Within HSE06+D3, Bi2TeSeI2 [Pmn21] is found to have a formation energy of -0.41 eV/atom.
Mg2VMoO6 [R3] was studied in r2SCAN meta-GGA, where its formation energy equals -2.57 eV/atom.